Computed values

We ran DFT-PBEsol on Sc3FeGa3Sn2 (space group P-62m) (remark: without LO-TO splitting) and found that its highest phonon wavenumber at q = 0 (without LO–TO splitting) is 254 1/cm.
We ran rVV10 on Zr2SeTe3 (space group P-3m1) (remark: without LO-TO splitting) and found that its highest phonon wavenumber at q = 0 (without LO–TO splitting) is 219 1/cm.
We ran DFT-PBEsol on Ru₄VSc₃ (space group P4/mmm, no. 123) (remark: without LO-TO splitting) and found that its highest phonon wavenumber at q = 0 (without LO–TO splitting) is 338 1/cm.
When Ti4VGa3 (space group I4/mcm) is calculated with DFT-PBEsol (remark: without LO-TO splitting), the highest phonon wavenumber at q = 0 (without LO–TO splitting) is 317 1/cm.
When MgZn2S2Te (space group Imm2) is calculated with DFT-PBEsol (remark: without LO-TO splitting), the highest phonon wavenumber at q = 0 (without LO–TO splitting) is 342 1/cm.
When ZnCsBr₃ (space group C2/m, no. 12) is calculated with DFT-PBEsol (remark: without LO-TO splitting), the highest phonon wavenumber at q = 0 (without LO–TO splitting) is 242 1/cm.
When AgPdSrAs₂ (space group P4/nmm, no. 129) is calculated with DFT-PBEsol (remark: without LO-TO splitting), the highest phonon wavenumber at q = 0 (without LO–TO splitting) is 219 1/cm.
When Zr₂HfS₃Te₃ (space group P1, no. 1) is calculated with rVV10 (remark: without LO-TO splitting), the highest phonon wavenumber at q = 0 (without LO–TO splitting) is 291 1/cm.